Task: estimate the PBE0-D3(BJ)/SMD//B3LYP-D4 with no outer waters result for the formation of [Cd(C3H2O4)2(H2O)3]²⁻ from [Cd(C3H2O4)(H2O)6] and C3H2O4²⁻ with release of 3 H2O in aqueous solution (ligand, in any protonation state: malonate) (remark: the same calculation in ωB97M-V/SMD missed its lab check; the method's mean absolute error on like measurements is 10.0 log units).
Answer: log10 K_assoc at T = 25 °C 10.7

Task: estimate the ωB97M-V/SMD//B3LYP-D4 with 12 explicit outer waters result for the aqueous equilibrium [Cu(H2O)6]²⁺ + C6H15NO3 ⇌ [Cu(C6H15NO3)(H2O)]²⁺ + 5 H2O (ligand, in any protonation state: triethanolamine) (remark: this method missed its lab check; the method's mean absolute error on like measurements is 2.5 log units).
Answer: log10 K_assoc at T = 25 °C 10.0 and standard Gibbs free energy of reaction at 25 °C -56.8 kJ mol⁻¹

Task: estimate the r2SCAN-D4/SMD//B3LYP-D4 with 12 explicit outer waters result for the aqueous equilibrium [Ce(H2O)8]³⁺ + C3H5O3⁻ ⇌ [Ce(C3H5O3)(H2O)7]²⁺ + H2O (ligand, in any protonation state: L-lactate) (remark: the same calculation in ωB97M-V/SMD missed its lab check; the method's mean absolute error on like measurements is 2.9 log units; Ce's f orbital was held fixed, which can move it by several kJ/mol).
Answer: log10 K_assoc at T = 25 °C 3.1

Task: estimate the r2SCAN-D4/SMD//B3LYP-D4 with 12 explicit outer waters result for the reaction [Hg(C2H3N3)(H2O)5]²⁺ + C2H3N3 ⇌ [Hg(C2H3N3)2(H2O)3]²⁺ + 2 H2O in aqueous solution (ligand, in any protonation state: 1,2,4-triazole) (remark: the same calculation in ωB97M-V/SMD missed its lab check; the method's mean absolute error on like measurements is 2.9 log units).
Answer: log10 K_assoc at T = 25 °C 5.2